DFT results

We ran HSE06 on a (0 0 1)-oriented lanthanum tantalum oxynitride surface (space group Fmmm, orthorhombic) (LaN termination above TaON, from the bulk band edges) and found that its electron affinity is 1.5 eV.

We ran r2SCAN+U on a (0 0 1)-oriented Cu2NiO3 surface (space group Pmmn, orthorhombic) (Ni termination above O and 2 Cu, from the bulk band edges) and found that its electron affinity is 3.0 eV.